First-principles data

When the reaction O-H* + Ti(NMe2)4 → O-Ti(NMe2)3* + HNMe2 (first ligand exchange) on Si(111), with one OH on each top Si atom (1.15 nm² supercell) is calculated with rev-vdW-DF2//r2SCAN+rVV10 (remark: r2SCAN+rVV10 missed its lab check on barriers; the saddle may be that of another motion), the E_a from an intermediate is 0.10 eV, the ΔE‡ relative to separated reactants is -0.79 eV, the E(TS) − E(adsorbed products) is 0.96 eV and the overall barrier height including desorption, max(E_j − E_i) over all states i and later states j is 0.49 eV.
We ran r2SCAN+rVV10 on acetylacetone (enol) adsorbed on InP(100)-(2×2), ending in P dimers with one H each (0.72 intact molecules per nm²) and found that its E_def(surface) is 0.03 eV, its adsorbate distortion energy is 0.02 eV, its adsorbate-slab interaction energy, excluding deformation energies is -0.88 eV and its dispersion component of the adsorption energy from the nonlocal correlation functional is -0.41 eV.
We ran r²SCAN on an In atom (bonded to 5 O; 3.02 Å from the defect) at an O vacancy holding one H (charge +1; as H on metal; the missing O was bonded to 4 Zn; nearest metals Zn at 1.9 Å, Zn at 2.0 Å, Zn at 2.0 Å, Zn at 2.6 Å and In at 3.0 Å) in amorphous In-Zn oxide (In:Zn = 1:5) (remark: not checked against measurements; a learned potential made the glass; without the cell's charged background, about 0.2 eV higher per unit of positive charge; with the core hole its sign may differ) and found that its initial-state ΔBE(In 1s) vs. the In mean in the defect-free film is 0.31 eV and its In 1s binding energy shift without final-state effects, relative to the same atom in the absence of the defect is 0.01 eV.
We ran r²SCAN on a pair made of a substitutional Mg impurity at the Si site and a substitutional Ti impurity at the Si site in 4H-SiC (4H polytype, charge -2, C1 symmetry, local vibrational mode: the 5th highest of 5, mostly of atoms other than the defect's Mg, in a phonon gap) and found that its kinetic energy fraction of the mode localized on a C neighbor at 2.08 Å from the defect Mg is 0.60, its fractional contribution of the defect's magnesium atom to the kinetic energy of the mode is 0.07, its squared amplitude of the normalized mass-weighted eigenvector on a Ti atom close to the defect is 0.05 and its kinetic energy fraction of the mode localized on a C neighbor at 2.09 Å from the defect Mg is 0.02.
When a Zn atom (bonded to 4 O at 1.93 to 2.02 Å) in amorphous Ga-Zn oxide (Ga:Zn = 1:2) (defect-free, quenched sample 3) is calculated with LAK on r2SCAN geometries (remark: such values missed their lab check; a learned potential made the glass), the electric quadrupole interaction constant C_Q(⁶⁷Zn) is 25.4 MHz.
We ran PW6B95-D3(BJ)//ωB97X-D3(BJ) on the protonolysis reaction PtCl2(CO)2(g) + PH3(g) → Pt(PH2)Cl(CO)2(g) + HCl(g) (remark: the same calculation in ωB97M-V missed its lab check on transition metals' reaction enthalpies) and found that its reaction enthalpy ΔH_r (298 K) is -6.4 kJ mol⁻¹.
We ran HISS on V_O defect in amorphous In-Zn oxide, In/Zn = 1/3 (153-atom supercell, sample 1, E_F at the CBM, referenced to ½O2) (remark: a learned potential made the glass; not checked against measurements) and found that its formation energy E^f[X^q] of the lowest-energy site, q = +2 is 2.51 eV.
We ran HSE06 on r2SCAN geometries on a Ga atom (bonded to 5 O; 2.58 Å from the defect) at an O vacancy holding two H (charge +2; as one H on metal and a hydroxyl; the missing O was bonded to 4 In; nearest metals In at 2.1 Å, In at 2.5 Å, In at 2.6 Å, In at 3.1 Å and In at 3.7 Å) in a-In–Ga–Zn–O with cation ratio In:Ga:Zn = 3:1:1 (remark: such values missed their lab check; a learned potential made the glass) and found that its gallium-71 quadrupolar coupling C_Q is 25.7 MHz.